{"compound": "monoclinic Cd2ZnTe3(101) surface", "space_group": "Cc, monoclinic", "method": "r2SCAN meta-GGA", "γ_surf [J/m2]": 0.28}
{"compound": "Cu4CdZnSn2S8", "space_group": "P-42m", "system": "(001) surface", "method": "r2SCAN meta-GGA", "remark": "may be polar", "γ_surf [J/m2]": 1.05}
{"compound": "orthorhombic Sc2ZrO(110) surface", "space_group": "Cmmm, orthorhombic", "method": "r2SCAN meta-GGA", "γ_surf [J/m2]": 1.60}
{"compound": "orthorhombic Sc5Sb2Te2(112) surface", "space_group": "Cmce, orthorhombic", "method": "r²SCAN+rVV10", "γ_surf [J/m2]": 1.01}
{"compound": "tetragonal Tl2HgSnSe4(100) surface", "space_group": "I-42m, tetragonal", "method": "r²SCAN+rVV10", "γ_surf [J/m2]": 0.32}
{"compound": "tetragonal MgCuAg2(001) surface", "space_group": "I4/mmm, tetragonal", "method": "r2SCAN meta-GGA", "γ_surf [J/m2]": 1.07}
{"compound": "orthorhombic Mg2MnGa3(110) surface", "space_group": "Cmcm, orthorhombic", "method": "r2SCAN meta-GGA", "γ_surf [J/m2]": 0.83}
{"compound": "monoclinic RuGa15Bi8P8(20-3) surface", "space_group": "C2, monoclinic", "method": "r²SCAN+rVV10", "γ_surf [J/m2]": 0.74}
{"compound": "tetragonal NiRhSn4(101) surface", "space_group": "P4/mmm, tetragonal", "system": "no spin", "method": "r2SCAN meta-GGA", "γ_surf [J/m2]": 0.70}
{"compound": "cubic TaRu3(111) surface", "space_group": "Pm-3m, cubic", "method": "r2SCAN meta-GGA", "γ_surf [J/m2]": 2.50}
{"compound": "orthorhombic CaAgIn4(150) surface", "space_group": "Cmcm, orthorhombic", "method": "r2SCAN meta-GGA", "γ_surf [J/m2]": 0.62}
{"compound": "DyNb2Ga4", "space_group": "I4/mmm", "system": "(103) surface", "method": "r2SCAN meta-GGA", "γ_surf [J/m2]": 1.75}
{"compound": "Ca3Tl2Ge3", "space_group": "Pnma", "system": "(001) surface, another cut", "method": "r2SCAN meta-GGA", "γ_surf [J/m2]": 0.66}
{"compound": "orthorhombic MgPt5(151) surface", "space_group": "Cmmm, orthorhombic", "method": "r2SCAN meta-GGA", "γ_surf [J/m2]": 1.87}
{"compound": "tetragonal ThPtSi(110) surface", "space_group": "I4_1md, tetragonal", "method": "r2SCAN meta-GGA", "γ_surf [J/m2]": 1.46}
{"compound": "TaNb6Au", "space_group": "Pm-3", "system": "(312) surface", "method": "r2SCAN meta-GGA", "γ_surf [J/m2]": 2.52}